With rev-vdW-DF2, we obtain for FeOCl-type titanium nitride iodide a formation energy per atom of -1.26 eV per atom.
Calculations on Ni2ScRuO6 (space group R3, rhombohedral) (double counting: following, kelvin: 600) with PBEsol+DMFT at 600 K yield a proportion of states on the magnetic ions at that gap's poorer edge of 37 %.